First-principles data

[r²SCAN] tetragonal CaCu8As4 in I4/m: Ca 3d partial density of states at the Fermi level per eV per Ca atom = 0.18, Cu 3d partial density of states at the Fermi level per eV per Cu atom = 0.14, As 4s partial density of states at the Fermi level per eV per As atom = 0.020, As 4p partial density of states at the Fermi level per eV per As atom = 0.49
[r2SCAN+rVV10] AgTe2Se3 in Immm: Ag 4d partial density of states at the Fermi level per eV per Ag atom = 0.21, Te 5s partial density of states at the Fermi level per eV per Te atom = 0.020, Te 5p partial density of states at the Fermi level per eV per Te atom = 0.40, Se 4p partial density of states at the Fermi level per eV per Se atom = 0.43
[r²SCAN] A15 Nb3Pb in Pm-3n: Nb 4d partial density of states at the Fermi level per eV per Nb atom = 1.68, Pb 6s partial density of states at the Fermi level per eV per Pb atom = 0.031, Pb 6p partial density of states at the Fermi level per eV per Pb atom = 0.40
[r²SCAN] tetragonal MgPd4Zn2Ge in P4/mmm: Pd 4d partial density of states at the Fermi level per eV per Pd atom = 0.24, Zn 3d partial density of states at the Fermi level per eV per Zn atom = 0.007, Ge 4s partial density of states at the Fermi level per eV per Ge atom = 0.13, Ge 4p partial density of states at the Fermi level per eV per Ge atom = 0.48
[r²SCAN] tetragonal Pd3Cd in I4/mmm: Pd 4d partial density of states at the Fermi level per eV per Pd atom = 0.55, Cd 4d partial density of states at the Fermi level per eV per Cd atom = 0.008
[r²SCAN] Sc2Ni4Zn3 in Cmce: Sc 3d partial density of states at the Fermi level per eV per Sc atom = 0.70, Ni 3d partial density of states at the Fermi level per eV per Ni atom = 0.41, Zn 3d partial density of states at the Fermi level per eV per Zn atom = 0.015
[r²SCAN] Zr5IrZn4 in P4/mmm: Zr 4d partial density of states at the Fermi level per eV per Zr atom = 0.57, Ir 5d partial density of states at the Fermi level per eV per Ir atom = 0.54, Zn 3d partial density of states at the Fermi level per eV per Zn atom = 0.008
[r²SCAN] tetragonal MnPt12Al3 in P4/mmm: Mn 3d partial density of states at the Fermi level per eV per Mn atom = 0.32, Pt 5d partial density of states at the Fermi level per eV per Pt atom = 0.81, Al 3p partial density of states at the Fermi level per eV per Al atom = 0.095
[r2SCAN+rVV10] monoclinic Sr2GaSnN in P21/m: Sr 4d partial density of states at the Fermi level per eV per Sr atom = 0.058, Ga 4s partial density of states at the Fermi level per eV per Ga atom = 0.003, Ga 4p partial density of states at the Fermi level per eV per Ga atom = 0.085, Sn 5s partial density of states at the Fermi level per eV per Sn atom = 0.00, Sn 5p partial density of states at the Fermi level per eV per Sn atom = 0.036, N 2p partial density of states at the Fermi level per eV per N atom = 0.025
[r²SCAN] tetragonal Ga5Sn4 in I4/mmm: Ga 4s partial density of states at the Fermi level per eV per Ga atom = 0.11, Ga 4p partial density of states at the Fermi level per eV per Ga atom = 0.25, Sn 5s partial density of states at the Fermi level per eV per Sn atom = 0.084, Sn 5p partial density of states at the Fermi level per eV per Sn atom = 0.35
[r²SCAN] orthorhombic CoNi14Rh in Amm2: Co 3d partial density of states at the Fermi level per eV per Co atom = 0.98, Ni 3d partial density of states at the Fermi level per eV per Ni atom = 1.06, Rh 4d partial density of states at the Fermi level per eV per Rh atom = 0.60
[r²SCAN] orthorhombic SrAg5In7 in Imm2: Sr 4d partial density of states at the Fermi level per eV per Sr atom = 0.39, Ag 4d partial density of states at the Fermi level per eV per Ag atom = 0.045, In 5s partial density of states at the Fermi level per eV per In atom = 0.10, In 5p partial density of states at the Fermi level per eV per In atom = 0.29